* ordered Hf₀.₅Zr₀.₅O₂ in #4, Ca_Hf, atomically ordered alloy: r2SCAN shortest Ca–O separation, defect charge -1 2.23 Å, off-center distance of the Ca dopant, charge state -1 0.06 Å